Ta24W7Ga (Fm-3m, cubic) was studied in r2SCAN, where its formation energy equals -0.04 eV per atom.
Within derived from a search for surface states (r2SCAN+rVV10), tetragonal TlInTe2 (I4/mcm) (remark: may differ on a face or cut of like energy) is found to have a share of the crystal's semilocal gap that the face keeps of 100 %.
Within r2SCAN, orthorhombic beryllium silicon nitride (Pna21, orthorhombic) (elements: metals) is found to have an energy of the cheapest swap of two unlike atoms of 1.82 eV.
Substitutional Ti on the Hf site in Sr2HfO4 (P42/ncm, tetragonal) was studied in r2SCAN, against HSE06's band edges, where its defect's donor level, below the conduction-band bottom equals 4.56 eV, its defect's acceptor level, above the valence-band top equals 4.44 eV and its defect's deepest level, from the nearer band edge equals 0.98 eV.
MoCrC (P21/c) was studied in r2SCAN, where its bulk modulus equals 208 GPa.
Within the study of adsorption in HSE06 (starting from r2SCAN's structures), the (110) surface of BeGeP2 (I-42d) is found to have an adsorption energy of CO by HSE06 of -0.63 eV.
Within r2SCAN, Zn2Al2S5 (P21, monoclinic) is found to have a bulk modulus of 47 GPa.
Within the study of a defect (r2SCAN+rVV10, against HSE06's band edges, with one trapped carrier's self-interaction removed), substitutional Ag on the Cd site in Cd5Se4S (P3m1, trigonal) is found to have a defect's formation energy in mid-gap, under the growth that favours it of 0.56 eV.
Within r2SCAN, MnFe3In2 (Cmmm, orthorhombic) is found to have a bulk modulus of 105 GPa.
spinel magnesium thiochromite was studied in r2SCAN+rVV10, where its net magnetic moment equals 0.86 μB per atom.
Within r2SCAN+rVV10, La6RuBi2 (P-62m) is found to have a volume of 31.8 Å³ per atom.
Within an optimally tuned hybrid with spin-orbit coupling, CsAlTe2 (I4/mcm, tetragonal) is found to have a calculated band gap of 3.05 eV.
Within r2SCAN, Gd3CoAl3Si2 (P-62m, hexagonal) is found to have a density of 6.42 g/cm³, an energy above competing phases of 16 meV/atom, a cohesive energy of 4.77 eV/atom and a states at Fermi level of 0.29 per eV per atom.
Ta4Fe4Si7 (I4/mmm, tetragonal) was studied in r2SCAN+rVV10, where its density equals 9.75 g/cm³, its energy above competing phases equals -13 meV/atom, its cohesive energy equals 6.28 eV/atom and its states at Fermi level equals 0.45 per eV per atom.
Within r2SCAN+rVV10, K2Cu5Te5 (Cmcm, orthorhombic) is found to have a shear modulus of 15 GPa and a Young's modulus of 38 GPa.
Within r2SCAN+rVV10, Rb2Pb2Se3 (C2/c, monoclinic) is found to have a binding energy of a hydrogen-like acceptor of 18.8 meV, an orbital radius of a hydrogen-like acceptor of 13.0 Å, a binding energy of a hydrogen-like donor of 22.6 meV, an orbital radius of a hydrogen-like donor of 10.8 Å and a static permittivity that screens a point charge of 31.0.
LaSnO (P4/nmm, tetragonal) was studied in r2SCAN, where its density equals 6.46 g/cm³, its energy above competing phases equals -64 meV/atom, its cohesive energy equals 5.70 eV/atom and its states at Fermi level equals 0.21 per eV per atom.
Within r2SCAN, Sc4Ti3O12 (R-3, rhombohedral) is found to have a volume of 10.7 Å³ per atom.
Ac3In11 (Immm) was studied in r2SCAN+rVV10, where its shear modulus equals 25 GPa and its Young's modulus equals 65 GPa.
Within r2SCAN, ZrRhZn (Cmcm, orthorhombic) is found to have a bulk modulus of 156 GPa.
Sb3AsTe3 (R-3m, rhombohedral) was studied in r2SCAN, where its net magnetic moment equals 0.00 μB per atom.
GdZnGe (P63/mmc, hexagonal) was studied in r2SCAN+rVV10, where its formation energy equals -0.76 eV per atom.
A (310)-oriented surface of Sc4AgAlSi4 (P4/m, tetragonal) was studied in r2SCAN, where its work function equals 3.92 eV.
MgCdTeS (P3m1, trigonal) was studied in HSE06, where its calculated least direct gap equals 1.67 eV, its calculated band gap with spin-orbit coupling equals 1.37 eV, its density equals 4.26 g/cm³ and its energy above competing phases equals 135 meV/atom.
Sm2Co5Ga2 (R-3m) was studied in r2SCAN, where its bulk modulus equals 116 GPa.
CuPt-ordered GaAlAs2 (R3m) was studied in DD-RSH-CAM with spin-orbit coupling, where its calculated excess of the least direct gap over the band gap by DD-RSH-CAM equals 0.00 eV.
Hg2Ge2AsP3 (C2, monoclinic) was studied in HSE06, where its formation energy equals -0.02 eV per atom.
Within r2SCAN+rVV10, CuHg3Cd8Te12 (P1) is found to have a shear modulus of 12 GPa and a Young's modulus of 32 GPa.
Within HSE06, Ca3Cu12RhSn16O48 (P1, triclinic) is found to have a volume of 11.2 Å³ per atom.
Within r2SCAN, a (111)-oriented surface of LaPtSi2 (Cmcm, orthorhombic) is found to have a work function of 3.97 eV.
GdInBr6 (C2, monoclinic) was studied in HSE06, where its calculated least direct gap equals 3.70 eV.
A (110)-oriented surface of AuSn5Se4 (I4/m, tetragonal) (slab: large) was studied in the study of adsorption in HSE06 (starting from r2SCAN+rVV10's structures), where its adsorption energy of CO by HSE06 equals -0.04 eV.